Computed values

cubic germanium antimonide (GeSb) in #216
functional: PBE
formation energy from the elements: 0.28 eV per atom

zinc-blende SiGe
functional: r2SCAN
formation energy from the elements: 0.02 eV per atom

trigonal TiTaN2 in #156
functional: PBE
remark: doubtful: it includes the strain energy of another functional's geometry
formation energy from the elements: -0.99 eV per atom

rhombohedral BaFe2TiO6 in #146
functional: r2SCAN+rVV10
remark: doubtful: it includes the strain energy of another functional's geometry
formation energy from the elements: -2.49 eV per atom

Ag2AlInTe4 in I-4
functional: PET-MAD-S 1.6 (machine-learned potential)
formation energy from the elements: -0.41 eV per atom

hexagonal tungsten monophosphide (WP) in #186
functional: PBEsol
formation energy from the elements: 0.06 eV per atom

ScSbSeTe2 in Imm2
functional: PBEsol
formation energy from the elements: -0.47 eV per atom

rhombohedral LuSnPBr in #160
functional: r2SCAN
remark: doubtful: it includes the strain energy of another functional's geometry
formation energy from the elements: -0.97 eV per atom

monoclinic hafnium zirconate (HfZrO4) in #11
functional: r2SCAN
remark: doubtful: it includes the strain energy of another functional's geometry
formation energy from the elements: -3.82 eV per atom

monoclinic TaW2SiGe5 in #8
functional: PBEsol
formation energy from the elements: -0.16 eV per atom

cubic Zr4Se3S in #221
functional: PW91
formation energy from the elements: -1.12 eV per atom

cubic BiFeTe3 in #221
functional: PBE
formation energy from the elements: 0.29 eV per atom

tetragonal thorium diarsenide
functional: r2SCAN
formation energy from the elements: -1.22 eV per atom

monoclinic InGa2AlP4 in #8
functional: MACE-MPA-0 (machine-learned potential)
formation energy from the elements: -0.40 eV per atom

tetragonal SrCaRu2O6 in #121
functional: PBE
formation energy from the elements: -1.80 eV per atom

hexagonal Au2SnBi in #187
functional: r2SCAN
formation energy from the elements: -0.06 eV per atom

tetragonal Sr2ZrRuO6 in #87
functional: PBE
formation energy from the elements: -2.55 eV per atom

TaIrO4 in Pmn21
functional: r2SCAN
remark: doubtful: it includes the strain energy of another functional's geometry
formation energy from the elements: -1.97 eV per atom

tetragonal NaSnHBr2 in #123
functional: LDA
remark: doubtful: it includes the strain energy of another functional's geometry
formation energy from the elements: -0.76 eV per atom

Mg2CdZn5O8 in R3m
functional: SevenNet-0 (machine-learned potential)
formation energy from the elements: -1.69 eV per atom

tetragonal RuNiAg2 in #123
functional: PBE
formation energy from the elements: 0.48 eV per atom

orthorhombic Ge2BiSb3Te8 in #21
functional: PBE
formation energy from the elements: -0.02 eV per atom

monoclinic SbGa2AlN4 in #6
functional: PET-OMAD-S (machine-learned potential)
formation energy from the elements: -0.35 eV per atom

monoclinic PbSnCl4 in #12
functional: rev-vdW-DF2
formation energy from the elements: -1.21 eV per atom

orthorhombic sodium monoxide (Na2O) in #62
functional: PBEsol
remark: doubtful: it includes the strain energy of another functional's geometry
formation energy from the elements: -1.16 eV per atom
measured: Na2O (anti-fluorite, Fm-3m): formation enthalpy = -99.4 kcal/mol (298 K)

orthorhombic GaVSe4 in #65
functional: r2SCAN
remark: doubtful: it includes the strain energy of another functional's geometry
formation energy from the elements: -0.44 eV per atom

tetragonal BaCuSnO4 in #107
functional: revPBE
formation energy from the elements: -1.29 eV per atom

rhombohedral Hf6TaC7 in #166
functional: PBE
formation energy from the elements: -0.97 eV per atom

trigonal PbSi5C5Sn in #156
functional: r2SCAN
remark: doubtful: it includes the strain energy of another functional's geometry
formation energy from the elements: 0.15 eV per atom

tetragonal NbBi in #109
functional: PET-MAD-S 1.6 (machine-learned potential)
formation energy from the elements: 0.18 eV per atom

rhombohedral LiPC2O6 in #155
functional: PBE
formation energy from the elements: -1.24 eV per atom

KLiHfN2 in P-4m2
functional: PET-OMat-S (machine-learned potential)
formation energy from the elements: -0.96 eV per atom